| compound | space group | system | functional | remark | result |
|---|---|---|---|---|---|
| Al₂O₃/In₀.₅Ga₀.₅As(110) | - | As atom (bonded to 1 Si at 2.42 Å, 1 Ga at 2.48 Å and 1 In at 2.67 Å; bonded to the added Si; 0.5 Å into the In0.5Ga0.5As from the interface) at a Ga dangling bond (backed by three As) with Si in place of the Ga (charge +1; spin moment 1 μB; 1.0 Å into the In0.5Ga0.5As from the interface) in a stack | HSE06 ΔSCF | atoms' shifts narrowly missed their lab check; one small model of the interface; the alloy is an ordered stand-in; the mean of any spin-split line | As 3d core-level shift relative to the mean binding energy inside defect-free In₀.₅Ga₀.₅As 0.38 eV |
| Al₂O₃ on the As-terminated (001) face of GaAs | - | As atom (bonded to 2 Ga at 2.48 to 2.54 Å and 1 As at 2.48 Å; 0.0 Å from the defect's centre; 1.2 Å into the GaAs from the interface) at an As dangling bond (backed by two Ga and one As) (charge -1; 1.2 Å into the GaAs from the interface) in a stack | HSE06 ΔSCF | atoms' shifts narrowly missed their lab check; one small model of the interface | As 3d core-level shift relative to the mean binding energy inside defect-free GaAs -0.05 eV |
| CuAu-I ordered InGaAs₂ | - | substitutional Pd on the Ga site, In and Ga in alternate (001) planes (the real alloy is mostly random), charge -1, atom: As with 1 Ga at 2.42 Å, 1 Pd at 2.47 Å and 2 In at 2.62 Å, 2.5 Å from the defect | r²SCAN ΔSCF | such values missed their lab check; one k-point can split like atoms by about 0.3 eV | As 3d core-level binding energy shift from the defect-free crystal -0.51 eV; initial-state contribution to the As 3d core-level shift relative to the perfect crystal -0.34 eV; core-hole screening component of the arsenic 3d XPS chemical shift vs. the defect-free crystal -0.17 eV |
| AlAs | - | C–vacancy complex (C_As–Va_As), charge 0, atom: As with 4 Al at 2.46 to 2.49 Å, 3.9 Å from the defect | HSE06 ΔSCF on r²SCAN geometries | such values missed their lab check; one k-point can split like atoms by about 0.3 eV | As 3d core-level binding energy shift from the defect-free crystal 0.13 eV |
| HfO₂/GaAs(110) | - | As atom (bonded to 3 Ga at 2.42 to 2.46 Å; 0.0 Å from the defect's centre; 0.7 Å into the GaAs from the interface) at an As dangling bond (backed by three Ga) (charge -1; 0.7 Å into the GaAs from the interface) in a stack | HSE06 ΔSCF | atoms' shifts narrowly missed their lab check; one small model of the interface | As 3d chemical shift relative to the same atom in the absence of the defect -1.28 eV |
| zinc-blende GaAs | F-43m | As on Ga's site next to Te on As's site, charge +1, atom: As with 3 As at 2.46 Å and 3 Ga at 3.08 Å, part of the defect | r²SCAN ΔSCF | such values missed their lab check; one k-point can split like atoms by about 0.3 eV | As 3d core-level binding energy shift from the defect-free crystal 1.09 eV; initial-state contribution to the As 3d core-level shift relative to the perfect crystal 1.26 eV; core-hole screening component of the arsenic 3d XPS chemical shift vs. the defect-free crystal -0.17 eV |
| GaN | - | As–Be complex (As_N–Be_Ga), charge -1, atom: As with 1 Be at 2.12 Å and 3 Ga at 2.26 Å, part of the defect | PBEsol ΔSCF on r²SCAN geometries | such values missed their lab check | As 3d binding energy minus that of arsenic substituting for gallium in charge state +2 -5.47 eV |
| cubic BAs | F-43m | As on B's site next to Be on B's site, charge +1, atom: As with 4 As at 2.34 to 2.36 Å, part of the defect | PBEsol ΔSCF on r²SCAN geometries | such values missed their lab check; one k-point can split like atoms by about 0.3 eV | As 3d core-level binding energy shift from the defect-free crystal 1.19 eV |